Computed values

Ba2ZnAl7 [#115] / SevenNet-0 (machine-learned potential) (remark: without LO-TO splitting) / highest zone-center phonon 263 cm-1
LaScO2 [#166], at 12 GPa / HSE06 (remark: without LO-TO splitting) / highest zone-center phonon 679 cm-1
MoIrGeSi [#99] / SG4 / density of states within about 0.2 eV of the Fermi level 0.570 states/eV per atom / mean Fermi velocity 4.878 10⁵ m/s
Sn2AlNbO6 [#25] / PBEsol (remark: doubtful: it relaxed to a cell whose proportions differ from the given one's by over 8%) / volume 12.2 Å³/atom
BaPt2In2 [I4/mmm] / r2SCAN / formation energy -0.79 eV/atom
Cd3HgS3Te [#8] / PET-MAD-S 1.6 (machine-learned potential) / bulk modulus 51 GPa
In2AlBAs4 [#38], at 4 GPa / B1WC / computed band gap 0.54 eV
Rb2KPdF6 [#87] / LDA / density of states within about 0.4 eV of the Fermi level 0.324 states/eV per atom
PdP2O6 [#53] / HSE06 (remark: without LO-TO splitting) / highest zone-center phonon 1229 cm-1
ordered TiGe0.5Si1.5 [#5] / MACE-MPA-0 (machine-learned potential) / formation energy -0.50 eV/atom
Na2InGaS4 [I-4] / r2SCAN / electron effective mass 0.31 m_e
Mg4RhCu [P4/mmm] / r2SCAN / resistivity at 300 K 5.6 μΩ cm
V2AlC MAX phase [P63/mmc] / HSE06 / volume 11.6 Å³/atom
Cs2SnCl4Br2 [#12] / LDA (remark: doubtful) / hole mass (harmonic mean over directions) 2.182 m_e
GaVO4 (gallium vanadate) [#227] / HSE06 (remark: without LO-TO splitting) / highest zone-center phonon 1013 cm-1
Pb4CdSnSe6 [P-3m1] / r2SCAN / hole mass (harmonic mean over directions) 0.194 m_e
Ni2CuAl [#123] / PET-OMAD-S (machine-learned potential) / shear modulus (Hill average) 80.56 GPa / Young's modulus (Hill average) 209.1 GPa / elastic constant C11 254.3 GPa / elastic constant C12 114.5 GPa / elastic constant C13 149.8 GPa / elastic constant C33 212.9 GPa
InAl2PAs2 [#156], +2% uniaxial strain along [0001] / r2SCAN / lattice constant a 4.044 Å / lattice constant c 10.19 Å / density 4.024 g/cm³ / mean distance to the nearest neighbour 2.461 Å / shortest distance from In to its first shell of neighbours 2.573 Å / longest distance from In to its first shell of neighbours 2.663 Å
BaZnSiGe2 [#107] / r2SCAN / resistivity at 300 K 17.9 μΩ cm
HfTiCN [#51] / SCAN / density of states within about 0.2 eV of the Fermi level 0.405 states/eV per atom
anti-ThCr2Si2-type La2BiO2, +0.8% biaxial strain in the (001) plane / r2SCAN (remark: without LO-TO splitting) / highest zone-center phonon 421 cm-1
Tl2HgSiSe4 [#121] / PBEsol / volume 26.2 Å³/atom
D022-MgAl3 [#139] / r2SCAN (remark: without LO-TO splitting) / highest zone-center phonon 318 cm-1
delafossite YCuO2 [#166], +2% uniaxial strain along [11-20], other dimensions held / optB88-vdW / energy relative to the unstrained cell 3.135 meV/atom / uniaxial stress, positive in tension 3.499 GPa
BiNbO4 (bismuth niobate) [#88] / r2SCAN / mean electronic relative permittivity 5.825 / long-wavelength refractive index (mean over directions) 2.413 / birefringence (extraordinary less ordinary index) -0.129
CaBi2S4 [R-3m] / rev-vdW-DF2 / electron effective mass 0.26 m_e
MgNaAgSnS4 [#82], +2.4% uniaxial strain along [001] / PBEsol / volume 24.5 Å³/atom
Ti2HgCl4 [C2/m], at 2 GPa / rVV10 (remark: without LO-TO splitting) / highest zone-center phonon 386 cm-1
Ag2HgGeS2Te2 [#42] / HSE06 (remark: doubtful) / computed band gap 0.47 eV
YNi2B2C [I4/mmm], -2.4% biaxial strain in the (100) plane / PBEsol / volume 10.3 Å³/atom
Li5AgCu4 [Cmmm], -2.25% uniaxial strain along [100], other dimensions held / r2SCAN / lowest optical phonon at the zone centre (negative if imaginary) 56.56 cm⁻¹
PbSr3S4 [P4/mmm] / HSE06 (remark: without LO-TO splitting) / highest zone-center phonon 244 cm-1